gaseous Ga(CF3)2, name: bis(trifluoromethyl)gallium by ωB97M-V//ωB97X-D3(BJ) → Ga 4s character of the excess-electron orbital in the relaxed anion 36 %, Ga 4p character of the excess-electron orbital in the relaxed anion 35 %, C 2p character of the excess-electron orbital in the relaxed anion 9 %, F 2p character of the excess-electron orbital in the relaxed anion 9 %, C 2s character of the excess-electron orbital in the relaxed anion 7 %, proportion of the added electron's orbital lying outside the occupied shells of the free atoms at the optimized anion geometry 5 %